interstitial O near the interface of amorphous HfO2 on amorphous In2O3 (1.1 Å into the amorphous In2O3 from interface 2, bonded to 2 In + 1 O at charge +2, bonded to 1 Hf + 3 In at charge -2) was studied in HSE06 (remark: one site in one model; the glass itself may hold the carrier; includes a wider rearrangement of the stack; the defect moves or rebonds away from this site; not converged with the cell's size; its depth differs with its charge; this method missed its lab check), where its +2/0 trap level above the valence band edge of amorphous In2O3 equals 1.54 eV, its E_CBM(a-In2O3) − ε(+2/0) equals 0.50 eV, its +2/0 trap level above the valence band edge of amorphous HfO2 equals 1.56 eV and its E_CBM(a-HfO2) − ε(+2/0) equals 4.00 eV.